DFT results

Compound	Symmetry	Case	Functional	Remark	Result
hafnium dioxide	#29	La atom occupying a Hf lattice site adjacent to a Ta atom occupying a Hf lattice site, charge -1, spin 1/2, about C1 symmetry, nucleus: La with 8 O at 2.21 to 2.89 Å, part of the defect, 3.57 Å from the atom with the most spin	PBEsol on HSE06 geometries	hardly checked against measurements for such a metal; the electron may be partly the host's own; the isotropic part lacks core polarization	isotropic hyperfine constant a_iso of ¹³⁹La -5.16 MHz; b(¹³⁹La) (A∥ = a_iso + 2b) 1.26 MHz
boron nitride	#216	recoiling N atom, bonded to 4 B, 184-atom cell at 0 K, kicked about 3° off [100], 52° from pointing at a bonded neighbour, on a line that passes 0.2 Å from the N atom 3.6 Å ahead	r2SCAN molecular dynamics	not checked against measurements; from the kinematics of one head-on collision with a free atom	lowest H ion impact energy that can deliver the threshold recoil for any residual damage 113 eV; lowest He ion impact energy that can deliver the threshold recoil for any residual damage 41.1 eV; lowest B ion impact energy that can deliver the threshold recoil for any residual damage 28.9 eV; lowest F ion impact energy that can deliver the threshold recoil for any residual damage 29.1 eV; lowest Ar ion impact energy that can deliver the threshold recoil for any residual damage 36.9 eV; lowest As ion impact energy that can deliver the threshold recoil for any residual damage 53.5 eV